| Compound | Case | Method | Remark | Effective correlation energy U [eV] |
|---|---|---|---|---|
| N_O in low-density a-InGaZnO₄ (4.75 g/cm³) | O site originally coordinated by two Ga (1.84, 2.02 Å), one In (2.25 Å) and one Zn (2.35 Å) | HSE06 | a learned potential made the glass; not checked against measurements, and a related check on crystals missed; a single hole may be bound too weakly; one site in one model | -0.12 |